Within HSE06 ΔSCF on r2SCAN+rVV10 geometries, a Si atom (in C4H11OSi; bonded to O and 2 C, and to O of the surface) of the adsorbed product of the step O-H* + SiMe3(OEt) → O-SiMe2(OEt)* + CH4 on amorphous SiO₂ with a surface OH density of 4.1 nm⁻² (coverage 0.69 × 10¹⁴ cm⁻²) (remark: its lab check passed, but had no case like this; one small patch, and a learned potential made the glass; the surface is metastable, as it has a lower form; the product may have lower forms) is found to have a Si 2p3/2 BE (vs. E_vac of the adsorbate-free surface, one-point calibration to experiment) of 107.31 eV and a Si 2p3/2 chemical shift referenced to the substrate's own Si 2p3/2 line of -1.60 eV.
Within r2SCAN ΔSCF on r2SCAN+rVV10 geometries, a Si atom (bonded to 3 C and Cl) of intact adsorbed SiMe3Cl on bare Rh(111) (coverage 1.01 per nm²) (remark: its lab check passed, but had no case like this; at best metastable, as a reacted form is lower) is found to have a Si 2p3/2 core-electron binding energy (CEBE) from E_F on a scale anchored to one measured line of 101.24 eV.
A surface Si atom (bonded to 3 Si, and to O of the adsorbate; 0.3 Å below the adsorbate-free surface's top heavy atom) beside intact adsorbed Co(CO)3(NO) on p(2×2) asymmetric-dimer reconstruction of clean Si(100) (coverage 0.85 × 10¹⁴ cm⁻²) was studied in r2SCAN ΔSCF on r2SCAN+rVV10 geometries (remark: its lab check passed, but had no case like this), where its Si 2p3/2 BE (vs. E_vac of the adsorbate-free surface, one-point calibration to experiment) equals 104.97 eV, its Si 2p3/2 chemical shift referenced to the substrate's own Si 2p3/2 line equals 0.73 eV, its Si 2p3/2 CLS in the initial-state approximation, relative to the substrate peak equals 0.58 eV and its Si 2p3/2 final-state shift vs. the substrate line equals 0.15 eV.
Within HSE06 ΔSCF on r2SCAN+rVV10 geometries, a surface Si atom (bonded to Si and Ge, and to 2 O of the adsorbate; 0.1 Å above the adsorbate-free surface's top heavy atom) beside reacted H2O2 (split into 2 × OH (on Si)) on dimerized (100) surface of Si₀.₅Ge₀.₅ with (2×1) periodicity and one hydrogen atom adsorbed on each dimer atom (coverage 0.82 × 10¹⁴ cm⁻²) (remark: one random arrangement of the alloy; other products may be lower) is found to have a Si 2p3/2 BE (vs. E_vac of the adsorbate-free surface, one-point calibration to experiment) of 105.56 eV and a Si 2p3/2 chemical shift referenced to the substrate's own Si 2p3/2 line of 1.56 eV.
Within r2SCAN ΔSCF on r2SCAN+rVV10 geometries, a surface Si atom (bonded to 4 Ni and Si, and to O of the adsorbate; 0.1 Å above the adsorbate-free surface's top heavy atom) beside intact adsorbed CF3COOH on clean NiSi(010) (Pnma setting, b the shortest axis) (coverage 0.89 × 10¹⁴ cm⁻²) (remark: its lab check passed, but had no case like this; the thin slab distorts; the surface is metastable, as it has a lower form; at best metastable, as a reacted form is lower) is found to have a Si 2p3/2 core-electron binding energy (CEBE) from E_F on a scale anchored to one measured line of 99.95 eV, a Si 2p3/2 chemical shift referenced to the substrate's own Si 2p3/2 line of 0.38 eV, a Si 2p3/2 CLS in the initial-state approximation, relative to the substrate peak of 0.16 eV and a Si 2p3/2 final-state shift vs. the substrate line of 0.22 eV.
Within RPBE ΔSCF on r2SCAN+rVV10 geometries, a surface Si atom (bonded to Si and 4 Ti, and to Ti of the adsorbate; 0.2 Å below the adsorbate-free surface's top heavy atom; one of 2 alike) beside reacted TiCl4 (split into Cl3Ti (on Si and Ti) and Cl (on Ti)) on pristine C54 TiSi₂(001) (coverage 0.64 × 10¹⁴ cm⁻²) (remark: its lab check passed, but had no case like this; the thin slab distorts; the surface is metastable, as it has a lower form; other products may be lower) is found to have a Si 2p3/2 core-electron binding energy (CEBE) from E_F on a scale anchored to one measured line of 98.99 eV and a Si 2p3/2 chemical shift referenced to the substrate's own Si 2p3/2 line of -0.09 eV.
A Si atom (bonded to O and 3 C) of intact adsorbed SiMe3(OMe) on clean CoSi₂(111) surface with Si–Co–Si trilayer termination (coverage 0.91 × 10¹⁴ cm⁻²) was studied in PBEsol ΔSCF on r2SCAN+rVV10 geometries (remark: its lab check passed, but had no case like this; the hole is probably overscreened in this small cell), where its Si 2p3/2 core-electron binding energy (CEBE) from E_F on a scale anchored to one measured line equals 101.52 eV and its Si 2p3/2 chemical shift referenced to the substrate's own Si 2p3/2 line equals 1.94 eV.
A Si atom (bonded to 3 H and N; one of 3 alike) of intact adsorbed trisilylamine on p(2×2)-O/Ir(111) (0.25 ML, fcc hollow) (coverage 0.98 × 10¹⁴ cm⁻²) was studied in r2SCAN ΔSCF on r2SCAN+rVV10 geometries (remark: its lab check passed, but had no case like this; at best metastable, as a reacted form is lower), where its Si 2p3/2 core-electron binding energy (CEBE) from E_F on a scale anchored to one measured line equals 100.56 eV.